Within ωB97M-V/SMD//B3LYP-D4, hydrolytic Si–N scission mediated by aqueous H2SO4 in a Si(NHSiH3)3-NH2 cluster representing silicon nitride (1 M pre-complexed etchant, +3 explicit H2O, associative route) (remark: this method missed its lab check) is found to have a ΔE_elec of the adduct intermediate Int3 vs. separated reactants of -123.8 kJ/mol, an electronic energy of TS4 (Si–N bond cleavage) relative to the separated reactants of -85.5 kJ/mol and an E_el(product complex) − E_el(separated reactants) of -144.1 kJ/mol.
H at an interstitial site complexed with interstitial O in monoclinic zirconium oxide (#14) (charge +1, at a 3-fold site of O, C1 symmetry, local vibrational mode: the highest of 3, mainly a stretch of O-H) was studied in RPBE at r²SCAN's lattice, where its ω_harm equals 3491 cm⁻¹.
gaseous SiMe2(CH2tBu) (name: dimethyl(neopentyl)silicon) was studied in ωB97M-V//ωB97X-D3(BJ) (remark: not checked against measurements), where its adiabatic electron affinity E_ea equals 1.06 eV.
Within G₀W₀@r²SCAN + r²SCAN relaxation energies, Ce incorporated on the Hf sublattice in baddeleyite-type hafnium dioxide (remark: less sure for a partly filled d or f shell; the host's gap may be too narrow; not converged with the cell's size; not checked against measurements) is found to have an acceptor ionization energy (-/0) of 3.59 eV.
Within r²SCAN, interstitial C next to interstitial F in diamond cubic Si (Fd-3m) (charge -1, Cs symmetry, local vibrational mode: the 2nd highest of 3 found about its light atoms) (remark: further local modes may be missing) is found to have a mode kinetic energy fraction on the defect C of 0.76, a squared amplitude of the normalized mass-weighted eigenvector on a Si atom 1.66 Å from the defect F of 0.18, a squared amplitude of the normalized mass-weighted eigenvector on a Si atom 1.82 Å from the defect C of 0.04 and an angular deviation from ⟨111⟩ of the motion of the carbon atom in the defect of 24 deg.
Within r²SCAN, wurtzite GaN doped with 4.17% B on the cation sites ((0001) film, 0% biaxial strain, one Ga46B2N48 SQS) (remark: not checked against measurements) is found to have a thickness-extensional coupling factor squared, k_t² of 1.2 %.
Within HSE06, an O dangling bond (backed by one Si) with added H near the interface of SiO2 on Si(001) (at a depth of 4.0 Å in amorphous SiO2 from interface 1) (remark: one site in one model; a lower structure may be missing; this method missed its lab check) is found to have a binding energy (positive if bound) relative to interstitial H 2.3 Å into the amorphous SiO2 (Fermi level at the VBM of Si) of 3.32 eV and a binding energy (positive if bound) relative to interstitial H 2.3 Å into the amorphous SiO2 (Fermi level at mid-gap of Si) of 3.32 eV.
Within r²SCAN, interstitial B at the (112)[1-10] symmetric tilt grain boundary in C11b MoSi2 (1.22 solutes per nm² of boundary) (remark: not checked against measurements) is found to have a segregation energy from the same sort of site in bulk MoSi2 (negative if bound) at the most stable site of -1.72 eV.
Within transition-state theory on rev-vdW-DF2//r²SCAN+rVV10, the reaction O-[C3H9Si]* + MoO2Cl2 → O-MoO2Cl* + [C3H9Si]Cl at a full inhibitor layer of (dimethylamino)trimethylsilane (bound by SiMe3(NMe2) + H* → SiC3H9* + C2H7N; 3.4 per nm²) on non-crystalline InGaZnO4 with 6.9 surface OH groups per square nanometer (in-plane cell area 1.16 nm², pressure of the gas 10 Pa) (remark: not checked against measurements; one patch of a glass that a learned potential made; the slab has a lower form; with estimated vibrations) is found to have an E_a(from adsorbed state, 400 °C) in the Arrhenius rate law of 2.07 eV, a decadic logarithm of the rate coefficient in s⁻¹ for reaction out of the adsorbed state at 400 °C of -5.2, a decadic logarithm of the reverse reaction rate constant, k in s⁻¹, at 400 °C of 10.3 and a log10 of the fraction of impinging molecules that react at 400 °C of -20.7.
Within PBEsol, P randomly substituted for Si in titanium disilicide (#70) (4% of Si sites, equivalent to 2.9 per 100 total lattice sites) is found to have a closest P···P contact of 2.61 Å, a d_min(P–Ti) of 2.47 Å, a d_min(P–Si) of 2.47 Å, a closest Ti···Ti contact of 3.05 Å, a d_min(Ti–Si) of 2.51 Å and a closest Si···Si contact of 2.48 Å.
Within LC-ωPBE-D3(BJ)/SMD//B3LYP-D4 with no outer waters, the aqueous conversion of [Ge(C3H2O4)(OH)3(H2O)]⁻ (distorted octahedral, singlet, ligand bound by 2 carboxyl O) to [Ge(C3H2O4)(OH)3]⁻ (trigonal bipyramidal, singlet, ligand bound by 2 carboxyl O) (balanced by liquid water; ligand, in any protonation state: malonate) (remark: not checked against measurements) is found to have a ΔG⦵ at 25 °C of -20.4 kJ/mol.
tetragonal (P42/nmc) Hf0.5Zr0.5O2:Ga with Ga at a cation-site fraction of 18.8% and compensating V_O at an O-site fraction of 4.69% (fully relaxed, single Hf13Zr13Ga6O61 SQS) was studied in r²SCAN (remark: not checked against measurements; the tetragonal cell is distorted, and is tetragonal only on average), where its average high-frequency dielectric constant ε_∞ equals 4.63.